DFT results

compound  symmetry  case  method  remark  result
BaTiF6  R-3m  -  vdW-DF  -  calculated min. direct gap 4.566 eV
Mg2Cd3S2Te3  R3m, rhombohedral  on the lattice of Mg2Zn3S2Te3  r²SCAN  -  calculated min. direct gap 0.995 eV
SnZn2F6  P-62m, hexagonal  -  HSE06@PBE  -  calculated min. direct gap 4.595 eV
Mg3SnSi2O8  C2/m, monoclinic  +1% biaxial strain in the (100) plane  HSE  -  calculated min. direct gap 3.602 eV; strain energy Es 1.310 meV/atom; average in-plane normal stress (+ tensile, − compressive) 1.955 GPa
ZnHgS2  P21/m, monoclinic  -  HLE16  -  calculated min. direct gap 1.969 eV
C8H4N2S2  P21/c, monoclinic  at 3 GPa  M08-SO  -  calculated min. direct gap 6.071 eV
Ba3Pb5O8  I4mm, tetragonal  -  HSE  -  calculated min. direct gap 2.750 eV; directional harmonic mean hole mass ⟨1/mh*⟩⁻¹ 1.856 mₑ; median energy of optical transitions 6.083 eV
BaMgPF  P4/nmm, tetragonal  -  LDA (VWN)  -  calculated min. direct gap 1.665 eV
CH4N2O  P21/c, monoclinic  -  SCAN0  -  calculated min. direct gap 7.250 eV
C6Cl6  P21/c, monoclinic  -0.5% biaxial strain in the (100) plane  DFT-LDA  -  calculated min. direct gap 3.568 eV
Mg2PbZnSe4  Pm  -  DD-r2SCANH  -  calculated min. direct gap 2.692 eV; median energy of optical transitions 5.914 eV
GaAlPAs  P3m1, trigonal  -1.5% biaxial strain in the (0001) plane  QSGW  -  calculated min. direct gap 2.698 eV
C9H6FeO8  P-1, triclinic  -  HSE06+D3(BJ)  -  calculated min. direct gap 3.674 eV
CuCd2GaS4  I-42m, tetragonal  -1% uniaxial strain along [001]  PBEsol0  -  calculated min. direct gap 2.487 eV
C5H5NTe3  P-1  +2.4% biaxial strain in the (001) plane  rVV10  doubtful: the gap is so narrow that the bands may be crossed or inverted  calculated min. direct gap 0.271 eV
BaNa2SiS3Se  P1, triclinic  -  GGA-PBEsol  doubtful: it relaxed to a cell whose proportions differ from the given one's by over 8%  calculated min. direct gap 2.624 eV